With LAK on r2SCAN geometries, we obtain for an O atom (bonded to 3 Ga; 3.54 Å from the defect) at an O vacancy (charge +2; the missing O was bonded to 3 Ga; nearest metals Ga at 1.8 Å, Ga at 1.9 Å, Ga at 3.3 Å, Ga at 3.5 Å and Ga at 3.6 Å) in amorphous In-Ga oxide (In:Ga = 1:5) (remark: such values missed their lab check; a learned potential made the glass; includes a lasting rearrangement of the glass) a ¹⁷O C_Q of 4.66 MHz.

Calculations on an O atom (bonded to 2 In, 1 Ga and 1 Zn; 3.11 Å from the defect) at an O vacancy (charge +2; the missing O was bonded to 2 In and 1 Ga; nearest metals In at 1.4 Å, In at 2.5 Å, Zn at 2.9 Å, Ga at 3.0 Å and Zn at 3.3 Å) in amorphous mixed oxide of indium, gallium and zinc in the atomic proportions 5:1:3 with HSE06 on r2SCAN geometries (remark: such values missed their lab check; a learned potential made the glass; includes a lasting rearrangement of the glass; the sign means little, as η is near 1) yield a ¹⁷O C_Q of -3.78 MHz.

Calculations on an O atom (bonded to 3 Ga and 1 Zn; to 3 Ga without the defect; 2.86 Å from the defect) at an O vacancy holding two H (charge 0; as two H on metals; the missing O was bonded to 3 Ga; nearest metals Ga at 1.9 Å, Ga at 2.1 Å, Ga at 2.6 Å, Ga at 3.0 Å and Ga at 3.4 Å) in amorphous Ga-Zn oxide (Ga:Zn = 5:1) with HSE06 on r2SCAN geometries (remark: such values missed their lab check; a learned potential made the glass) yield a ¹⁷O C_Q of -3.64 MHz.

With r²SCAN, we obtain for an O atom (bonded to 1 In and 3 Ga; 2.86 Å from the defect) at an O vacancy holding two H (charge 0; as two H on metals; the missing O was bonded to 2 In and 1 Ga; nearest metals Ga at 1.9 Å, Ga at 2.7 Å, In at 2.9 Å, Ga at 3.2 Å and In at 3.3 Å) in amorphous In-Ga oxide (In:Ga = 1:2) (remark: such values missed their lab check; a learned potential made the glass) a ¹⁷O C_Q of -1.98 MHz and an asymmetry parameter η of the electric field gradient tensor of 0.29.